The (110) surface of Ag2PdCoF6 (P-1) (12.8 Å film) was studied in HSEsol, where its ionization potential (IP) equals 6.17 eV.
Neutral V$_{\mathrm{Se}}$ (next to 1 Sn and 2 Ti) in monoclinic TiSn$_2$PtSe$_8$ (P2/m, no. 10) (24-atom cell, chemical potentials of the pure elements) was studied in PET-MAD-S 1.6 (machine-learned potential) (remark: doubtful: it includes the strain energy of another functional's geometry), where its ΔE$_f$ equals 1.76 eV.